First-principles data

In3Ti2N5 in Cmc21
functional: r²SCAN
heat of formation: -0.61 eV/atom

Ru35BeO2 in P3m1
functional: r²SCAN
shear modulus G: 198.9 GPa
elastic modulus (E): 497 GPa

cubic iron(III) fluoride in Pm-3m
functional: r²SCAN+U
stabilisation energy of spiral magnetic order with respect to the lowest-energy collinear order: 0.0 meV per magnetic atom
fractional lowering of the spin-twist energy by competing exchange: 10 %
spin-spiral turn angle between the closest neighbors that turn, measured from collinear alignment: 0.00 degrees
turn angle per unit length of the magnetic spiral: 0 ° per nm

monoclinic titanium diphosphide in C2/m, non-spin-polarized
functional: r²SCAN+rVV10
ρ: 3.95 g cm⁻³
cohesion energy: 4.73 eV/atom
Fermi-level density of states: 0.478 per eV per atom
lab value: TiP2 (phase not stated): density 4.272 g/cm³ (X-ray)